Computed values

Calculations on orthorhombic Mn1 Ni2 in Cmcm with MACE-MPA-0 (machine-learned potential) (remark: not the ground state) yield a minimum optical phonon frequency ω_min at the Γ point (imaginary modes negative) of 87.66 cm^-1.
With DFT-LDA, we obtain for PbO in F-43m an energy relative to the P4/nmm phase of 271.7 meV atom⁻¹.
Calculations on VNi in R-3m with r²SCAN yield a DOS within ~0.2 eV of E_F of 1.005 states/eV per atom, a Fermi-surface average of v_F of 3.715 10⁵ m/s and an energy relative to the CsCl-type phase of 74.63 meV atom⁻¹.
Calculations on 1:2 ordered perovskite Ba3MgTa2O9 (under 3 GPa) with GGA-PBEsol yield a computed band gap of 3.38 eV.
Calculations on SiSn in I-4 with PET-OMAD-S (machine-learned potential) yield a B_0 of 58 GPa.
With TASK, we obtain for triclinic Ag2 Al2 S1 Te3 in P1 (P1 configuration, 42% heteroatomic pairs) a harmonic average of the effective mass of holes over crystal directions of 0.503 m₀.
Calculations on hexagonal Br1 I1 Zn1 in P63mc (under 4 GPa) with r²SCAN+D3(BJ) yield a volume per atom of 25.4 Å³/atom.
Calculations on MnFeCo3PtNi2 in P2/m (+3.6% biaxial strain in the (001) plane, other dimensions held) with r²SCAN yield a DOS within ~0.2 eV of E_F of 0.631 states/eV per atom, a DOS spin polarization near E_F of -53.65 % and a maximum local spin moment of 3.564 μ_B.
With optB88-vdW, we obtain for monoclinic Ag4 Au5 Pd1 in P2/m (remark: doubtful: it includes the strain energy of another functional's geometry) an E_f of -0.06 eV atom⁻¹.
Calculations on monoclinic Cd4 Hg2 Se1 Te5 in Cm with HSE yield a d_min(Cd–first shell) of 2.675 Å and a longest Cd–neighbour distance in the first coordination sphere of 2.871 Å.
Calculations on tetragonal Al1 Fe1 Ge1 in I4mm with GGA-PBEsol yield a minimum optical phonon frequency ω_min at the Γ point (imaginary modes negative) of 202.8 cm^-1.
With SCAN, we obtain for orthorhombic Hf1 O8 Ti2 V1 in C222 a maximum local spin moment of 0.931 μ_B.
With GGA-PBEsol, we obtain for monoclinic Cu2 K1 Na1 Rb2 Sb2 in Pm (constrained to the Rb2KNaCu2As2 lattice) (remark: doubtful) a harmonic average of the effective mass of holes over crystal directions of 1.359 m₀.
Calculations on tetragonal Co1 Cu1 Pt4 Ru2 in P4/mmm (-1.5% (001) biaxial strain, out-of-plane dimension fixed) with PBEsol+DMFT yield a largest screened d-shell local moment in the paramagnetic phase of 1.182 μ_B, a maximum equal-time d-shell moment of 1.768 μ_B and a mass enhancement m*/m of 1.905.
Calculations on tetragonal Fe7 Mn1 in I4/mmm (+1.8% [100]/[001] shear strain) with GGA-PBEsol yield a DOS within ~0.2 eV of E_F of 0.987 states/eV per atom, a DOS spin polarization near E_F of 43.14 %, a maximum local spin moment of 2.253 μ_B, a strain energy per atom of 1.555 meV atom⁻¹ and a shear stress of 2.631 GPa.
Calculations on rhombohedral Br6 In2 Rb1 Y1 in R3 with r²SCAN+rVV10 yield a harmonic average of the effective mass of holes over crystal directions of 1.427 m₀.